A neutral Pt-on-Se antisite defect (PtSe) (next to 3 Pt) in monoclinic SnPt2S2Se4 (space group #12) (calculated in a cell of 27 atoms) was studied in r2SCAN+rVV10, where its average outward breathing displacement of the defect's nearest neighbours equals -0.039 Å and its displacement d_max of the most displaced host atom equals 0.065 Å.

Within r²SCAN, a neutral In-on-Sb antisite defect (InSb) (site 2 of 4) in monoclinic ordered InAs0.2Sb0.8 (space group #8) (calculated in a cell of 30 atoms) is found to have an average outward breathing displacement of the defect's nearest neighbours of -0.036 Å and a displacement d_max of the most displaced host atom of 0.080 Å.